Calculated properties

| Formula | Symmetry | Theory | Result |
|---|---|---|---|
| ZrNp2Li3S6 | C2/m | r2SCAN meta-GGA | average volume per atom 20.3 A^3/atom |
| RuBaOF4 | Pbcm | r2SCAN shifted to the HSE06 gap | direct absorption edge (α = 10 μm⁻¹) 2.06 eV; ideal solar cell efficiency η (thickness L = 0.5 μm, direct absorption) 20.7 % |
| BaLaPt2Sb2 | P-3m1 | r2SCAN+rVV10 | barium 5p occupation number per atom 6.0; occupied Ba 5p band center relative to the Fermi level -13.42 eV; lanthanum 5d occupation number per atom 1.9; occupied La 5d band center relative to the Fermi level -2.63 eV; lanthanum 4f occupation number per atom 0.2; occupied La 4f band center relative to the Fermi level -1.69 eV |
| NiV | Pmma | r2SCAN meta-GGA | unscreened plasma frequency 3.61 eV; RMS Fermi velocity 3.16 ×10⁵ m/s; electrical resistivity times electron MFP 12.9 ×10⁻¹⁶ Ω m²; smallest principal plasma frequency 3.39 eV; ωp,max 3.83 eV; resistivity–mean free path product along the best axis 12.1 ×10⁻¹⁶ Ω m² |